DFT results

diffusion of the pair of substitutional Al and a vacancy on Si sites along the (113) twin boundary in C54 TiSi2, with a the shortest axis and c the longest by RPBE (remark: not checked against measurements) => E_seg relative to the same defect in bulk TiSi2 (negative = bound) -2.29 eV